Computed values

Q: What does MACE-MPA-0 (machine-learned potential) give for GeHfO6Si in P2, No. 3 (remark: doubtful: the cell and its end members may not have kept one structure)?
A: The E_mix (ref. GeSi2O6 and GeHf2O6, both C222) is -0.244 meV per atom.